Computed values

We ran HSE06 on Zr4GaSiC2 (space group P-6m2, no. 187) (remark: without LO-TO splitting) and found that its highest phonon wavenumber at q = 0 (without LO–TO splitting) is 578 cm⁻¹.